Calculated properties

Formula	System	Functional	Remark	Result
bare Mo(110) surface	band of the antisymmetric C-H stretch of CH3 bonded to three Mo (the lower in wavenumber of 2 such; one mode per cell) at the reacting site after the step AlMe3 → AlMe2* + Me*, 1.1 nm² cell	rev-vdW-DF2	not checked against measurements; the product may have lower forms	infrared intensity (per cell, field normal to the surface) 0.0 km/mol
hydroxyl-terminated hexagonal La2O3(0001) with a surface OH density of 10.0 nm⁻²	band of the antisymmetric Si-C stretch of CH3 bonded to Si (mixed with the rock of CH3 bonded to Si; 2 modes per cell) at the reacting site after the step O-H* + SiMe3(NMe2) → O-SiMe3* + HNMe2, 1.2 nm² cell	DFT (PBEsol)	not checked against measurements; one of several forms of this termination; the product may have lower forms	infrared intensity (per cell, field normal to the surface) 0.1 km/mol
AlN(10-10) with 1 ML OH atop surface Al and 1 ML H atop surface N (one per site)	band of the O-H stretch of weakly hydrogen-bonded OH bonded to Al (4 modes per cell) at the reacting site before the step O-H* + HfCl4 → O-HfCl3* + HCl, 0.9 nm² cell	rev-vdW-DF2	not checked against measurements	infrared intensity (per cell, field normal to the surface) 51 km/mol
α-cristobalite SiO2(101) surface with 4.9 single silanol groups per nm²	band of the Ge-O stretch of OH bonded to Ge (mixed with the Ge-O stretch of O bonded to Ge and Hf; the higher in wavenumber of 2 such; one mode per cell) at the reacting site after the step Ge-O-H* + Hf(NMe2)4 → Ge-O-Hf(NMe2)3* + HNMe2 (earlier: GeCl4 binds at O-H and loses Cl as HCl, then H2O replaces the grafted group's Cl with OH, releasing HCl (three times)), 1.6 nm² cell	r2SCAN+rVV10	not checked against measurements; the product may have lower forms	infrared intensity (per cell, field normal to the surface) 38 km/mol
β-Si3N4(0001) with surface densities of 6.0 nm⁻² for NH2 and 6.0 nm⁻² for NH	band of the bend of CH bonded to two C (mixed with the C-C stretch of CH bonded to two C; the 2nd highest in wavenumber of 9 such; one mode per cell) at the reacting site after the step N-H* + SiPh(OMe)3 → N-SiPh(OMe)2* + MeOH, 1.5 nm² cell	DFT (PBEsol)	not checked against measurements; the product may have lower forms; rough, from few k-points	infrared intensity (per cell, summed over both in-plane directions) 8.2 km/mol
hydroxylated α-Al2O3(0001) surface with 15.3 bridging OH groups per nm²	band of the symmetric Ru-C stretch of C bonded to O and Ru (mixed with the skeletal bend at C bonded to O and Ru; one mode per cell) at the reacting site after the step Ru(chd)(CO)3 → Ru(chd)(CO)2* + CO (chd = 1,3-cyclohexadiene), 1.4 nm² cell	DFT (PBEsol)	not checked against measurements; the product may have lower forms	infrared intensity (per cell, field normal to the surface) 3.3 km/mol
amorphous InGaZnO4 with 6.9 OH per nm²	band of the antisymmetric deformation of CH3 bonded to Sn (4 modes per cell) at the reacting site after the step O-SnMe3* + H2O → O-SnMe2(OH)* + CH4 (earlier: SnMe4 binds at O-H and loses Me as CH4), 1.2 nm² cell	DFT (PBEsol)	not checked against measurements; one small patch, and a learned potential made the glass; another conformer than in r2SCAN+rVV10; the product may have lower forms	infrared intensity (per cell, field normal to the surface) 4.5 km/mol
otherwise H-terminated Si(001)-2×1	band of the antisymmetric deformation of SiH3 bonded to Ge (mixed with the antisymmetric deformation of SiH3 bonded to Si; 2 modes per cell) at the reacting site after the step Si2H6(g) → SiH3* + SiH3* (at neighbouring atoms of two dimers in one row (bare Si and bare Ge)), 2.4 nm² cell	DFT (PBEsol)	not checked against measurements; the product may have lower forms	infrared intensity (per cell, field normal to the surface) 0.4 km/mol
bare Ru(0001)	band of the skeletal bend at N bonded to two C and two Ru (mixed with the rock of CH3 bonded to N; symmetric Ru-N stretch of N bonded to two C and two Ru; the highest in wavenumber of 3 such; one mode per cell) at the reacting site before the step NMe2* → MeN=CH2* + H* (earlier: NMe2 is adsorbed alone), 1.0 nm² cell	r2SCAN+rVV10	not checked against measurements	infrared intensity (per cell, field normal to the surface) 0.1 km/mol
bare Rh(111) surface	band of the C-H stretch of CH3 bonded to two Rh (the higher in wavenumber of 2 such; one mode per cell) at the reacting site after the step AlMe3 → AlMe2* + Me*, 1.0 nm² cell	rev-vdW-DF2	not checked against measurements; the product may have lower forms	infrared intensity (per cell, field normal to the surface) 3.3 km/mol
amorphous HfO2 surface with 6.7 OH groups per nm²	band of the bend of OH bonded to two Hf (the 2nd highest in wavenumber of 5 such; one mode per cell) at the reacting site before the step O-H* + MoO2Cl2 → O-MoO2Cl* + HCl, 1.2 nm² cell	DFT (PBEsol)	not checked against measurements; one small patch, and a learned potential made the glass	infrared intensity (per cell, field normal to the surface) 21 km/mol
Si0.5Ge0.5(100) with OH on the Si atom and H on the Ge atom of every dimer, alternating sides along the row	band of the rock of CH3 bonded to N (the 3rd highest in wavenumber of 3 such; 6 modes per cell) at the reacting site after the step O-H* + Hf(NMe2)4 → O-Hf(NMe2)3* + HNMe2, 1.2 nm² cell	r2SCAN+rVV10	not checked against measurements; one random arrangement of the alloy; the product may have lower forms	infrared intensity (per cell, field normal to the surface) 2.9 km/mol